DFT results

Compound; Symmetry; Case; Method; ΔE_f [eV/atom]; expt.
Ba1 Ca1 Mo1 O6 Sr1; F-43m; -; HSE06; -2.68; -
Fe4 O16 Rh3 V1 Zn4; C2/m; -; HSE06; -1.60; -
B1 F8 Sb1; P21/c; -; r2SCAN; -2.61; -
Ni1 Rh3 Sc4; P4/mmm; -; r2SCAN; -0.92; -
barium carbonate; R3m; -; r2SCAN; -2.43; BaCO3 (witherite, Pnma): formation enthalpy = -1216.3 kJ/mol, or -2.5212 eV/atom (298 K)
Hf2AlC MAX phase; -; -; r2SCAN; -0.78; -
Gd1 Ni9 Y2; R-3m; -; r2SCAN; -0.34; -
Nb3 Ta2; I4/mmm; -; r2SCAN; 0.00; -
Li2 Pt1; P6/mmm; -; r2SCAN; -0.56; -
barium copper tin sulfide; P3121; -; r2SCANh; -1.01; -
Ag1 Bi7 Sb24 Se48; Cm; -; r2SCAN+rVV10; -0.29; -
NiGa2; I4/mmm; -; r2SCAN; -0.34; -
In3 La1; Pm-3m; -; r2SCAN; -0.59; formation enthalpy = -209 kJ/mol (AuCu3 type, 298 K, calorimetry)
zinc-blende copper monobromide; -; -; HSE06; -0.51; formation enthalpy = -105 kJ/mol (zincblende, 298 K)
Sr8Bi11PO38; P2; -; r2SCANh; -1.61; -
Ga4 Ho1 Pd1; Cmcm; -; r2SCAN; -0.61; -
Ti7Bi; Cmmm; -; r2SCAN+rVV10; -0.05; -
In2 Si1 Te1; I-42d; -; r2SCAN+rVV10; -0.14; -
Fe1 Si1 V1; P-62m; -; r2SCAN; -0.43; -
H1 I1 Mg1 S1; Pmn21; without spin polarization; r2SCAN+rVV10; -0.94; -
cubic cobaltosic oxide; -; -; r2SCAN; -1.36; formation enthalpy = -210 kcal/mol, or -1.3 eV/atom (spinel, 298 K)
B1 Cu2 In1 S4; I-4; -; r2SCAN; -0.52; -
Ge3 Te4; R-3m; -; r2SCAN; -0.01; -
In3 Pd4 Sr2; Cmce; -; r2SCAN; -0.69; -
zinc phosphinate; Pmma; -; r2SCAN+rVV10; -1.23; -
Bi6 Pb1 Te10; R-3m; -; r2SCAN+rVV10; -0.30; formation enthalpy = -333 kJ/mol (298 K)
Co17 Zr2; P63/mmc; -; r2SCAN; -0.07; -
Mo5 W2; R-3m; -; r2SCAN; 0.00; -
Cd12Zn4Se15S; R3m; -; r2SCAN+rVV10; -0.75; -
Fe1 La1 O6 Sr1 Ti1; F-43m; -; r2SCAN+U+rVV10; -3.13; -
Cd7ZnTe8; F-43m; -; r2SCAN+rVV10; -0.52; -
Ba2 Sn1; Pnma; -; r2SCAN; -0.77; -